Calculated properties

* Sn2CGe [P-4m2, No. 115]: PBE unit-cell edge length a 3.965 Å, c-axis length 5.746 Å
* Ba2ScTaS6 [R-3], (11-20) surface, 7.1 Å film: WC (remark: doubtful: it includes the strain energy of another functional's geometry) surface energy σ 0.50 J/m^2